{"formula": "rhombohedral Sb4Te3(11-20) slab", "sg": "R-3m, rhombohedral", "case": "10.8 Å thick film", "xc": "r²SCAN", "surface energy σ [J/m^2]": 0.44}
{"formula": "La3Y2ScO9", "sg": "Cm", "case": "Zr substituting for Y (site 2 of 2), 1 in 4", "xc": "GGA-PBEsol", "net magnetic moment of the simulation cell (spin only) [μB]": 1, "maximum site-projected spin moment [μB]": 0.052}
{"formula": "cubic W5Nb11", "sg": "Pm-3m, cubic", "xc": "r²SCAN+SOC", "electronic DOS in a window of about ±0.4 eV centered on the Fermi energy [states/eV per atom]": 0.990}
{"formula": "orthorhombic InAu3Sb2", "sg": "Cmcm, orthorhombic", "xc": "GGA-PBEsol", "mean atomic volume [A^3/atom]": 22.7}
{"formula": "trigonal WNb4C2N3", "sg": "P3m1, trigonal", "case": "fluorine-on-carbon substitution (F_{C}) (site 1 of 2), 1 in every 8 substituted", "xc": "rev-vdW-DF2", "remark": "doubtful: it includes the strain energy of another functional's geometry", "substitution energy E_sub [eV]": -1.94}
{"formula": "Ga4Al3As4Sb3", "sg": "P1", "case": "Sn substituting for As (site 3 of 4), 1 in 8", "xc": "GGA-PBEsol", "substitution energy E_sub [eV]": 1.30}
{"formula": "Ca4CdAg3", "sg": "Im-3m", "xc": "GGA-PBEsol", "electronic DOS in a window of about ±0.4 eV centered on the Fermi energy [states/eV per atom]": 0.696, "maximum zone-centre vibrational frequency of the computational cell [1/cm]": 199.5, "ΔE_mix vs. Pm-3m CaAg and Pm-3m CaCd [meV/atom]": 14.51}
{"formula": "tetragonal VCuAg2Te4", "sg": "P-42m, tetragonal", "xc": "BEEF-vdW", "calculated band gap [eV]": 0.44}
{"formula": "LiFeHf2O6", "sg": "R3", "xc": "TASK", "remark": "doubtful", "mh* (harmonic average over directions) [m₀]": 2.807}
{"formula": "monoclinic Ni2PtFe", "sg": "Pm, monoclinic", "xc": "GGA-PBEsol", "electronic DOS in a window of about ±0.4 eV centered on the Fermi energy [states/eV per atom]": 1.079, "degree of spin polarisation around EF [%]": -35.51, "maximum site-projected spin moment [μB]": 2.864}
{"formula": "tetragonal SnInNi6", "sg": "P4/mmm, tetragonal", "case": "neutral indium vacancy defect (Vac_{In}), 32 atoms/cell", "xc": "DFT-LDA", "electronic DOS in a window of about ±0.4 eV centered on the Fermi energy [states/eV per atom]": 1.246, "degree of spin polarisation around EF [%]": -21.58, "maximum site-projected spin moment [μB]": 0.307}
{"formula": "tetragonal Cu2RuTi3", "sg": "P4/mmm, tetragonal", "case": "neutral titanium vacancy defect (Vac_{Ti}) (next to 4 Cu and 4 Ru), 24 atoms/cell", "xc": "HSE", "electronic DOS in a window of about ±0.4 eV centered on the Fermi energy [states/eV per atom]": 0.494, "degree of spin polarisation around EF [%]": -5.20, "maximum site-projected spin moment [μB]": 1.157}
{"formula": "orthorhombic TlK2Br3(0 1 0) slab", "sg": "Immm, orthorhombic", "case": "6.5 Å thick film", "xc": "r²SCAN", "E_vac − E_CBM [eV]": 1.26}
{"formula": "high-temperature Ru2Ge3", "case": "silver-on-ruthenium substitution (Ag_{Ru}) (site 1 of 3), doped with 12.5% silver", "xc": "r²SCAN", "cell length a [Å]": 5.811, "c [Å]": 9.291, "doped-site bond distance d_avg, averaged over the 6 nearest neighbours [Å]": 2.585, "relative change in volume per atom [%]": 2.801}
{"formula": "tetragonal CoEuGe3(1 0 0) slab", "sg": "I4mm, tetragonal", "case": "4.2 Å thick film", "xc": "HSE", "vacuum work function [eV]": 4.12}
{"formula": "SnGe11Si4", "sg": "P1", "case": "neutral Si vacancy (site 2 of 4), 32-atom cell, from the pure elements", "xc": "WC", "remark": "doubtful: it includes the strain energy of another functional's geometry", "formation enthalpy [eV]": 2.32}